Calculated properties

| Crystal | Symmetry | Case | Method | Remark | μ_spin(q = -6) [μ_B] |
|---|---|---|---|---|---|
| HfO2 | Pca21 | Sc on Hf's site next to Ta on Hf's site | hybrid DFT (HSE06) | some electrons of Sc_Hf–Ta_Hf(-6) may be the host's own; Sc_Hf–Ta_Hf(-6) may not be converged | 0 |